Computed values

| formula | symmetry | functional | remark | result |
|---|---|---|---|---|
| Sc2HfAl3 | Imma | r²SCAN | - | electric field gradient Vzz at Hf 7.02 ×10²¹ V/m²; Hf quadrupolar asymmetry parameter ηQ 0.43; absolute value of eQV_zz/h at the hafnium nucleus 572 MHz; Hf NQR frequency ν_NQR (highest line) 120 MHz |
| Cr2NiTe4 | Fd-3m | r²SCAN | - | mean Bader atomic volume of nickel 16.1 Å3; mean Bader atomic volume of chromium 12.2 Å3; mean Bader atomic volume of tellurium 32.5 Å3 |
| LiLaOTe | P4/nmm | r2SCAN shifted to the HSE06 gap | - | refractive index at 589 nm (E ⊥ c) 2.57; refractive index along the c axis at 589 nm 2.48 |
| CdSbP | C2 | r2SCAN+rVV10 | - | E_hull 64 meV per atom; cohesive energy of the solid 2.61 eV per atom; density 5.59 g/cc; ΔEf with SOC -0.050 eV per atom |
| Bi2NiZr4 | I4/mcm | r²SCAN | - | absolute value of eQV_zz/h at the nickel nucleus 18.7 MHz; Ni NQR frequency ν_NQR (highest line) 9.34 MHz; electric field gradient Vzz at Bi -6.79 ×10²¹ V/m²; Bi quadrupolar asymmetry parameter ηQ 0.09; absolute value of eQV_zz/h at the bismuth nucleus 69.3 MHz; Bi NQR frequency ν_NQR (highest line) 11.5 MHz |
| AgGe2SnTe4 | P2/m | r2SCAN+rVV10 | - | atomic volume 26.7 Å³/atom |
| MgHfMoO6 | P42nm | r²SCAN | - | mean Bader charge on magnesium atoms 1.77 e; mean Bader charge on hafnium atoms 2.74 e; mean Bader charge on molybdenum atoms 2.94 e; mean Bader charge on oxygen atoms -1.24 e |
| MgPt3Ti2 | P4/mmm | r²SCAN | - | CIELAB lightness L* 80; CIELAB a* 1; color parameter b* 8; C* (CIELAB color) 8 |
| AuGa3Y3 | C2/m | r²SCAN | - | modulus of elasticity in shear 51.0 GPa; E-modulus 127 GPa; Poisson coefficient 0.24; density 7.10 g/cc; B 81.7 GPa; universal anisotropy factor AU 0.12 |
| Sr5Mg4Ga | P4/mmm | r²SCAN | metallic, and in good metals electrons carry most of the heat | ratio of bulk modulus to shear modulus 1.53; longitudinal acoustic velocity 3.86 km s⁻¹; shear wave velocity 2.28 km s⁻¹; average sound velocity 2.53 km s⁻¹; θ_Debye 230 K; κ_min 0.44 W/mK |
| Hf3N | R-3c | r²SCAN | - | imaginary dielectric function ε2 (interband only) at 3 eV 13; imaginary dielectric function ε2 (interband only) at 5 eV 6.7 |
| AuMg2Zn | P21/m | r²SCAN | - | width of the hyperbolic frequency range 0.00 eV; avg. Im ε_inter for λ from 800 to 2500 nm 46 |